Calculated properties

Within LDA, ordered W0.5Mo0.5SSe (Cm, No. 8) is found to have a volume of 18.3 Å³ per atom.
ordered In0.6Al0.4As(11-20) surface (R3m, No. 160) (6.3 Å film) was studied in r²SCAN, where its ionization energy equals 5.35 eV.
Pd2TeSe3 (P21) was studied in PBEsol, where its calculated widest gap near the Fermi level equals 0.342 eV and its calculated gap between filled and empty levels equals 0.342 eV.
Within PBE+D3(BJ), an atomically thin sheet of ordered InTe0.5Se0.5 (R3m, No. 160) (2 layers) (remark: doubtful) is found to have an ionization energy of 5.07 eV.
ordered In0.5Ga0.5P(11-20) surface (P3m1, No. 156) (4.0 Å film) was studied in HSE06, where its ionization energy equals 6.10 eV.
Within PBE, the point defect Ga_Au (site 1 of 3) in Au2CuSn3 (P-31m, No. 162) (25% Ga) is found to have a density of states within about 0.4 eV of the Fermi level of 0.407 states/eV per atom.
An atomically thin sheet of O4PbSn3 (Amm2, No. 38) (2 layers) was studied in LDA, where its cleavage energy equals 0.60 J/m².
Within PBE, AsMnSbTi(11-20) surface (P3m1, No. 156) (5.6 Å film) is found to have a surface energy of 1.16 J/m².
Al2InGa3As6 (Cm) was studied in LDA (remark: doubtful: it includes the strain energy of another functional's geometry), where its energy of mixing from InGaAs2 and AlGaAs2 in the R3m structure equals -2.395 meV/atom.
AlGaInN3(0 0 1) surface (P21, No. 4) (14.7 Å film) was studied in PBE+D3, where its electron affinity equals 4.29 eV.
Within PBEsol, an atomically thin sheet of MoSe2TaTe2 is found to have a mean distance to the nearest neighbour of 2.600 Å, a height between the outermost atoms of 3.868 Å, a lattice constant a of 3.337 Å, a lattice constant b of 5.969 Å, a mean distance from Te to its 3 nearest neighbours of 2.756 Å and a mean distance from Se to its 3 nearest neighbours of 2.548 Å.
Within PBEsol, a neutral Ga vacancy (site 1 of 2) in InGa2AlP4 (Cm) (32-atom cell) is found to have a mean outward shift of the defect site's first shell of neighbours of -0.193 Å and a largest shift of a host atom of 0.685 Å.
A (010) film of YScInN3 (about 7 Å thick (on the ordered crystal's own axes), with Al for the outermost Y) was studied in PBE, where its ionization energy equals 4.67 eV.
ordered Si1.5Ge0.5C (I-4m2, No. 119) was studied in PBEsol (remark: without LO-TO splitting), where its highest zone-center phonon equals 739 cm⁻¹.
tetragonal perovskite O3RuSr (I4/mcm, No. 140) was studied in PBE, where its density of states within about 0.4 eV of the Fermi level equals 0.524 states/eV per atom, its spin polarisation near the Fermi level equals -21.79 % and its largest spin moment on one atom equals 0.906 μB. Experimentally, O3RuSr (perovskite, Pnma) has an ordered moment of 1.4 μB (for Ru, neutron diffraction).
Within PW91, Au substituting for Ag in Mg2PdAg (Cmmm) (under +1.2% of biaxial strain in the (110) plane, 1 in 8) is found to have a density of states within about 0.4 eV of the Fermi level of 0.342 states/eV per atom.